Q: What does r2SCAN+SOC give for the AgZn₄(001) surface (space group C2/m) (t_film = 11.0 Å) (remark: doubtful: it includes the strain energy of another functional's geometry)?
A: The surface energy σ is 0.93 J/m^2.

Q: What does HSE06 hybrid DFT give for the Rb₂CuVS₄(010) surface (space group Fddd) (t_film = 6.6 Å)?
A: The surface energy σ is 0.21 J/m^2.

Q: What does DFT (PBEsol) give for the Mg₅Bi(101̄0) surface (space group P6̄2m) (t_film = 9.6 Å)?
A: The surface energy σ is 0.75 J/m^2.

Q: What does r2SCAN+rVV10 give for the TiMnO₄(001) surface (space group P2/c) (t_film = 9.7 Å) (remark: not the ground state)?
A: The surface energy σ is 1.71 J/m^2.

Q: What does DFT (PBEsol) give for the Pt₆AuCu₅(001) surface (space group Immm) (t_film = 11.6 Å)?
A: The surface energy σ is 2.18 J/m^2.

Task: estimate the HSE06 hybrid DFT result for the Y₂ScN₃(112̄0) surface (space group P3̄m1) (t_film = 5.0 Å).
Answer: surface energy σ 2.77 J/m^2

Q: What does r2SCAN meta-GGA give for the (100) surface of Ga3N2P (space group Imm2) (6.8 Å film)?
A: The surface energy σ is 1.09 J/m^2.

Q: What does DFT (PBEsol) give for the (11-20) surface of Co4PtNi2 (space group R3m) (3.8 Å film)?
A: The surface energy σ is 2.55 J/m^2.

Q: What does HSE06 hybrid DFT give for the CdGa₂SnO₆(001) surface (space group C2/c) (t_film = 5.5 Å)?
A: The surface energy σ is 0.73 J/m^2.

Q: What does WC give for the CaLa₄N₄(101) surface (space group I4/m) (t_film = 8.9 Å) (remark: doubtful: it includes the strain energy of another functional's geometry)?
A: The surface energy σ is 0.70 J/m^2.

Task: estimate the HSE06 hybrid DFT result for the Sr₈N₄O(001) surface (space group F4̄3m) (t_film = 16.2 Å) (remark: doubtful: it includes the strain energy of another functional's geometry).
Answer: surface energy σ 0.47 J/m^2

Task: estimate the DFT (PBEsol) result for the CaCu₂GeS₄(100) surface (space group I4̄2m) (t_film = 11.6 Å).
Answer: surface energy σ 0.71 J/m^2